Computed values

anatase TiO2 co-doped with 1 Pb substituting for Ti and 2 interstitial H per 16 formula units, most stable of the configurations tested, unstressed, C2 space group | r2SCAN+rVV10 (remark: not checked against measurements) | effective co-ordination number of lead: 6 | maximum Pb displacement from the ideal position: 0.05 Å | maximum O displacement from the ideal position: 0.90 Å | avg. bond distance for H: 0.970 Å | minimum first-shell bond length R_min of H: 0.970 Å | effective co-ordination number of hydrogen: 1